First-principles data

We ran r2SCAN+rVV10 on SnBiTe3 [P21/m] and found that its average distance from Te to its 6 nearest neighbors is 3.343 angstrom.
When tetragonal Sc3TiPt2 [P4/mmm] is calculated with HSE06, the ΔHf is -0.87 eV/atom.
We ran PET-OMAD-S+D3(BJ) (machine-learned potential) on trigonal ordered Si0.5Ge0.5S2 [P-3m1] (1 + 1 superlattice) and found that its polycrystalline shear modulus in the Voigt-Reuss-Hill approximation is 33.55 GPa, its aggregate Young's modulus Y (VRH) is 83.61 GPa, its elastic constant C11 is 183.9 GPa, its elastic constant C12 is 52.32 GPa, its elastic constant C13 is 15.61 GPa and its elastic constant C33 is 55.30 GPa.
We ran PET-OMat-S (machine-learned potential) on orthorhombic TaIr2 [Cmmm] and found that its ΔHf is -0.65 eV/atom.